Computed values

ScAl7N8 in Cm, Ca on Sc's site, an ordered alloy, in the growth that favours it most, with chemical potentials relative to the elements of -1.15 eV for Ca and -3.33 eV for Sc by r2SCAN with HSE06 band edges (remark: the host itself is unstable; the chemical potentials are unsure; not checked against measurements) => defect formation energy of the -1 charge state for E_F at the valence band edge 3.87 eV, midgap formation energy 1.20 eV
zinc-blende CdS, Bi replacing S, under the most favourable growth conditions for the dopant, Δμ_Bi = 0 eV and Δμ_S = -1.61 eV relative to the elemental phases by r2SCAN with HSE06 band edges (remark: not checked against measurements) => defect formation energy of the +2 charge state for E_F at the valence band edge 0.18 eV, defect formation energy of the +1 charge state for E_F at the valence band edge 0.65 eV, defect formation energy of the 0 charge state for E_F at the valence band edge 1.66 eV, defect formation energy of the -1 charge state for E_F at the valence band edge 3.25 eV, midgap formation energy 1.66 eV
Ga3AlP4 in P-43m, F on P's site, an ordered alloy, in the growth that favours it most, with chemical potentials relative to the elements of -5.02 eV for F and -1.05 eV for P by r2SCAN with HSE06 band edges (remark: not checked against measurements) => defect formation energy of the +2 charge state for E_F at the valence band edge 1.05 eV, defect formation energy of the +1 charge state for E_F at the valence band edge 2.17 eV, defect formation energy of the 0 charge state for E_F at the valence band edge 2.95 eV, defect formation energy of the -1 charge state for E_F at the valence band edge 5.14 eV, defect formation energy of the -2 charge state for E_F at the valence band edge 7.16 eV, midgap formation energy 2.95 eV
rhombohedral AlLaO3 in R-3c, Li replacing Al, under the most favourable growth conditions for the dopant, Δμ_Li = -2.47 eV and Δμ_Al = -7.22 eV relative to the elemental phases by r2SCAN with HSE06 band edges + a polaron self-interaction correction (remark: not checked against measurements) => defect formation energy of the -1 charge state for E_F at the valence band edge 3.67 eV